First-principles data

Within r²SCAN+U, FeAm3O6 in Cmc21 is found to have a sizes of spin moments (with spin-orbit coupling, Fe) of 3.64 μB, a sizes of spin moments (with spin-orbit coupling, Am) of 5.14 μB and a net spin moment (with spin-orbit coupling) of 12.54 μB per formula unit.
Within DFT (r2SCAN), Zr2FeIr in #123 is found to have a sizes of spin moments (with spin-orbit coupling, Zr) of 0.26 μB, a sizes of spin moments (with spin-orbit coupling, Fe) of 1.82 μB, a sizes of spin moments (with spin-orbit coupling, Ir) of 0.17 μB and a net spin moment (with spin-orbit coupling) of 0.96 μB per formula unit.